DFT results

an intermediate in the gas-phase formation of RhCl(CO)$_2$ and Si(CH$_2$CHCH$_2$)(CH$_3$)$_3$ from Rh(CH$_2$CHCH$_2$)(CO)$_2$ and SiCl(CH$_3$)$_3$ via ligand exchange (S = 0, its only reacting bonds being the original Rh–C and the newly formed Rh–Cl) was studied in r²SCAN-D4//ωB97X-D3(BJ) (remark: not checked against measurements), where its H$_{rel}$ (298 K, separated reactants as zero) equals 43.1 kJ/mol.
Vacancy-mediated beryllium diffusion in IrO$_2$ (iridium oxide) (P4$_2$/mnm, no. 136) (replacing iridium, with an iridium-site vacancy as its partner) was studied in optB86b-vdW on r²SCAN geometries (remark: not checked against measurements; a structure wasn't relaxed in its final electronic state; a lower path may be missing; activation energies built on it missed their lab check), where its activation energy for migration in the [1$\bar{1}$0] direction equals 3.57 eV, its upper-bound activation energy for migration in three dimensions equals 3.97 eV and its maximum saddle-point energy of the dopant-moving jumps, with the lowest dopant–vacancy pair as zero equals 3.66 eV.
Substitutional nickel on the aluminum site (Ni$_{Al}$) in w-aluminum nitride (charge state -1, 2 unpaired electrons, free-carrier scattering neglected, defect concentration 1 × 10²⁰ cm⁻³, directionally averaged) was studied in PBEsol (partly with r²SCAN force constants) + T-matrix and Boltzmann transport (remark: the same calculation in r2SCAN missed its lab check on dopants that give free carriers; the defect's scattering is probably a little low; leaves out scattering by the defect's spin or reorientation; from a small supercell, whose images affect the defect strongly; sensitive to a small gap between the defect's levels), where its phonon thermal conductivity at 300 K with mean free paths limited to 20 nm by boundary scattering equals 27.2 W/m·K, its phonon thermal conductivity at 300 K with mean free paths limited to 100 nm by boundary scattering equals 53.2 W/m·K and its phonon thermal conductivity at 300 K with mean free paths limited to 1000 nm by boundary scattering equals 80.7 W/m·K.
Within r2SCAN meta-GGA, the complex formed by substitutional boron on the silicon site and substitutional boron on the silicon site (B$_{Si}$–B$_{Si}$) in 3C-silicon carbide (3C polytype, charge 0, Cs symmetry, atom: the defect's B with the shorter distance to its nearest C, with 4 C as neighbours) is found to have an on-site force constant along the stiffest axis (all other atoms fixed) of 24.5 eV/Å², an intermediate principal value of the onsite force-constant tensor Φ$_{ii}$ (all other atoms clamped) of 17.9 eV/Å² and a minimum principal value of the onsite force-constant tensor Φ$_{ii}$ (all other atoms clamped) of 8.03 eV/Å².
A metal with a share of the trapped electrons at interstitial H (charge -1; with two electrons trapped on metals) in amorphous oxide with a metal composition of In:Ga:Zn = 2:3:1 was studied in HSE06 on r²SCAN geometries (remark: such values missed their lab check; a learned potential made the glass; some sites may ionize in a larger cell; some sites include a lasting rearrangement of the glass; most sites are probably less stable than at charge +1), where its ⁶⁷Zn QCC magnitude (C_Q), avg. of 4 sites where the metal is Zn equals 15.8 MHz, its minimum magnitude of the ⁶⁷Zn quadrupolar coupling constant C_Q over 4 sites where that atom is Zn equals 9.8 MHz, its ⁶⁷Zn NMR quadrupolar coupling magnitude abs(C_Q), highest of 4 Zn sites equals 23.5 MHz and its standard deviation (1σ) of the magnitude of the ⁶⁷Zn quadrupolar coupling constant C_Q over 4 Zn sites equals 5.9 MHz.
dicobalt hexacarbonyl tert-butylacetylene adsorbed on amorphous HfO2 with 6.7 F per nm² (undissociated, 0.84 molecules/nm²) was studied in rev-vdW-DF2//r²SCAN+rVV10 (remark: not checked against measurements; one small patch, and a learned potential made the glass; the surface is metastable, as it has a lower form), where its energy of adsorption, negative when adsorption is favorable equals -1.10 eV.
Within r2SCAN meta-GGA, the complex formed by the fluorine interstitial and substitutional beryllium on the gallium site (F$_{i}$–Be$_{Ga}$) in α-gallium nitride (charge 0, C1 symmetry, local vibrational mode: the 2nd highest of 5) (remark: may lie within the host's longitudinal optical band) is found to have a proportion of the vibrational mode's kinetic energy localised on the beryllium of the defect of 0.40, a fraction of the mode's kinetic energy on one N atom 1.74 Å from the defect Be atom of 0.08, a proportion of the vibrational mode's kinetic energy localised on the fluorine of the defect of 0.08, a fraction of the mode's kinetic energy on one N atom 1.72 Å from the defect Be atom of 0.07, a fraction of the mode's kinetic energy on one N atom 1.80 Å from the defect Be atom of 0.04 and a polar angle θ of the displacement relative to c (defect Be) of 87 degrees.
Within PBEsol ΔSCF on r²SCAN+rVV10 geometries, an O atom (in C6H15O3Ti; bonded to H and Ti; accepting an H bond from O, donating an H bond to O) of the adsorbed product of the step O-Ti(OiPr)3* + H2O → O-Ti(OH)(OiPr)2* + iPrOH (earlier: Ti(OiPr)4 binds at O-H and loses OiPr as iPrOH) on a-Ta$_2$O$_5$ with OH coverage of 4.7 nm⁻² (θ = 0.79 nm⁻²) (remark: its lab check passed, but had no case like this; one small patch, and a learned potential made the glass; the surface is metastable, as it has a lower form; the product may have lower forms) is found to have an O 1s core ionization energy (relative to the vacuum level of the surface with no adsorbate, calibrated using one experimental peak) of 535.41 eV and a XPS chemical shift of O 1s from the substrate component of 0.06 eV.